First-principles data

We ran HSE06 on r2SCAN geometries on slip by 1/2[11̄0] on the (111) plane in carbon (Fd3̄m) (shuffle-type slip, 10×10²⁰ h⁺/cm³ of free carriers) (remark: not checked against measurements) and found that its unstable stacking fault energy γ_usf with in-plane relaxation also allowed is 9477 mJ/m².
We ran r2SCAN+rVV10 on the reaction Si-O + HF → Si-F + H-O of one molecule with one Si-O bond in non-crystalline Al₂SiO₅ (at one 1.58 Å bond picked for a low transition state, with the attacked Si bonded to 4 O, and the leaving O to 1 Si and 1 Al at an angle of 142° to the bond, at the transition state) (remark: a learned potential made the glass; other bonds change too; the highest of 4 saddles; the H passes by way of another atom; the attacked bond doesn't fully break) and found that its wavenumber of the imaginary mode with the remaining glass immobilised is 297 cm-1, its Si–O distance for the scissile bond (attacked to departing atom) is 1.71 Å, its distance from the molecule-derived F to the attacked Si site is 2.55 Å, its distance between the attacking molecule's fluorine and the transferring hydrogen is 2.08 Å and its distance between the leaving O and the transferred H is 0.98 Å.
We ran r2SCAN-D4/SMD//B3LYP-D4 on the conversion of H₂O₂ + Ti(OH)₃(OTi(OH)₃) to Ti(OH)₃(OOH) + Ti(OH)₄ in water (solutes in molecular (undissociated) form, 1 M in pure water, implicit solvation only) (remark: checked against only a few measurements) and found that its change in Gibbs energy on reaction at 25 °C is 4.4 kJ mol⁻¹.
We ran r2SCAN+rVV10 on AlN (wurtzite, overall cation-site occupancy: Mg 12.5%, Zr 12.5%, dopants in full columns along c) (Al₃₆Mg₆Zr₆N₄₈ supercell, zero stress, monodomain) (remark: not checked against measurements) and found that its stiffness tensor element c11 is 334 GPa, its stiffness tensor element c12 is 145 GPa, its stiffness tensor element c13 is 115 GPa, its stiffness tensor element c33 is 291 GPa and its stiffness tensor element c44 is 107 GPa.
When an inhibitor layer of butylphosphonic acid (bound by BuPO3H2 → BuPO3H2*) on TiN(111) with θ(O) = 1 at the next N sites and θ(H) = 1/3 on top of the O (cell footprint 1.62 nm²) is calculated with r2SCAN+rVV10 (remark: this method missed its lab check on layers' densities and losses), the reaction energy per newly adsorbed molecule as the surface density rises from 0 to 0.6 molecules/nm² is -1.58 eV, the reaction energy per newly adsorbed molecule as the surface density rises from 0.6 to 1.2 molecules/nm² is -1.97 eV, the reaction energy per newly adsorbed molecule as the surface density rises from 1.2 to 1.8 molecules/nm² is -1.78 eV, the reaction energy per newly adsorbed molecule as the surface density rises from 1.8 to 2.5 molecules/nm² is -2.01 eV, the reaction energy per newly adsorbed molecule as the surface density rises from 2.5 to 3.1 molecules/nm² is -1.72 eV and the reaction energy per newly adsorbed molecule as the surface density rises from 3.1 to 3.7 molecules/nm² is -1.95 eV.
When a Ga atom (bonded to 4 O at 1.85 to 1.87 Å) (the lower in coupling of 2 such) in amorphous Ga-Zn mixed oxide with a molar Ga-to-Zn ratio of 5:1 (pristine structure from quench run 2) is calculated with r2SCAN (remark: such values missed their lab check; a learned potential made the glass), the NQCC C_Q for Ga-71 is 14.2 MHz and the η_Q is 0.39.
When Zn at the Σ5 (210)[001] symmetric tilt grain boundary in fcc Cu (substituting for Cu, 1.17 solute atoms per nm²) is calculated with r2SCAN + Landauer transport (remark: this method missed its lab check on pure metals' clean boundaries; may not be converged), the solute contribution to the specific grain boundary resistance is -0.010 fΩ m², the RA is 0.131 fΩ m², the R̄ is 13.2 % and the ballistic Landauer conductance per unit area is 1.004 ×10¹⁵ S/m².
When the gas-phase ion-pair dissociation e⁻ + COBr₂ → COBr⁺ + Br⁻ + e⁻ is calculated with B2GP-PLYP-D3(BJ)//ωB97X-D3(BJ) (remark: not checked against measurements), the thermochemical onset at 0 K is 7.37 eV.
We ran r2SCAN on tantalum nitride (P6̄m2) (WC prototype, tensile loading in the [21̄1̄0] direction at fixed hydrostatic pressure P = 4 GPa, other stresses relaxed, stress and strain referenced to equilibrium at P) and found that its strain perpendicular to both the pulling direction and [0001] at 1% axial extension is -0.3 %, its strain perpendicular to both the pulling direction and [0001] at 2.5% axial extension is -0.7 %, its strain perpendicular to both the pulling direction and [0001] at 5% axial extension is -1.3 %, its strain perpendicular to both the pulling direction and [0001] at 7.5% axial extension is -2.0 %, its strain perpendicular to both the pulling direction and [0001] at 10% axial extension is -2.7 % and its strain perpendicular to both the pulling direction and [0001] at 12.5% axial extension is -3.2 %.
When e + SiFI₂ → I + SiFI+ + 2e (dissociative ionization, gas phase) is calculated with ωB97M-V//ωB97X-D3(BJ) (remark: not checked against measurements), the thermochemical onset at 0 K is 10.67 eV.
When the gas-phase dissociative ionization e⁻ + Zr(NH2)(NMe2) → Zr(NH2)⁺ + NMe2 + 2 e⁻ is calculated with B2GP-PLYP-D3(BJ)//ωB97X-D3(BJ) (remark: not checked against measurements; a ground state's spin is unsure), the thermochemical onset at 0 K is 9.87 eV.
When N on an outer site of S in free-standing monolayer TiS3 is calculated with rev-vdW-DF2 (remark: a carrier spreads over the cell; such values missed their lab check), the (0/1+) level relative to the valence band maximum is -0.58 eV, the (0/1+) level's depth below the conduction band minimum is 0.88 eV, the charge-state transition energy E(+1/0) on the absolute vacuum scale is -6.16 eV, the (1−/0) level relative to the valence band maximum is 0.29 eV, the (1−/0) level's depth below the conduction band minimum is 0.01 eV and the charge-state transition energy E(0/-1) on the absolute vacuum scale is -5.29 eV.